First-principles data

Task: estimate the r2SCAN meta-GGA result for a freestanding (110) thin film (t = 0.62 nm) of CoSi [P213, No. 198] (N = 12 layers, Si-terminated both sides, cleaved 0.58 Å above the next mixed Co/Si layer, Cl coverage 3.7 nm⁻² (ordered, top face only)) (remark: not checked against measurements; magnetic here, unlike the bulk, perhaps spuriously).
Answer: chlorine adsorption energy ΔE_ads per adatom (referenced to ½ Cl2, negative if favorable, without zero-point correction) -2.03 eV

Q: What does r2SCAN meta-GGA give for a freestanding (111) thin film (t = 0.71 nm) of Ag [Fm-3m, No. 225] (3 layers of atoms, upper face decorated with ordered chlorine adatoms at an areal density of 6.9 nm⁻²) (remark: not checked against measurements; the adsorbed atoms are so close that they probably repel and overlap)?
A: The chlorine adsorption energy ΔE_ads per adatom (referenced to ½ Cl2, negative if favorable, without zero-point correction) is -1.24 eV.